crystal & space group & system & theory & remark & migration barrier counted from the lowest metastable state on its path (in the basal plane) [eV] & migration barrier counted from the lowest metastable state on its path (along c) [eV] \\
\hline
LaSi2 & I41/amd & interstitial Si & r2SCAN & this method missed its lab check on diffusion in compounds; a lower path may exist & 0.16 & 0.13 \\